Compound  Symmetry  System  Method  E$_{ads}$(H) from RPBE [eV]  E$_{ads}$(O) from RPBE [eV]  RPBE adsorption energy difference E$_{ads}$(H) − E$_{ads}$(O) [eV]
ScCo6As4  P-6m2  (20-21) surface  RPBE  -0.81  -1.03  0.22